| compound | space group | system | theory | result |
|---|---|---|---|---|
| Hf₂V₃Pt | R3̄m | -0.75% uniaxial strain along [0001] | OFR2 | cell volume per atom 16.0 Å³ per atom |
| YTlGeCl₆ | P312 | - | PBEsol | hole effective mass mh* harmonically averaged over directions 1.990 m₀; polycrystalline shear modulus in the Voigt-Reuss-Hill approximation 5.76 GPa; Hill-averaged Young's modulus 15.54 GPa; elastic stiffness constant C11 33.99 GPa; elastic stiffness constant C12 22.47 GPa |
| Ti₂Au₃ | P4/nmm | - | LDA | net magnetic moment μ 0.04 μB/atom |
| NiZrO₃ | R3̄ | +1.5% biaxial strain in the (10-10) plane, other dimensions held | r²SCAN | largest atomic spin magnetic moment 1.695 μB; E_strained − E_unstrained 5.753 meV/atom; mean in-plane normal stress in the tension-positive convention 5.242 GPa |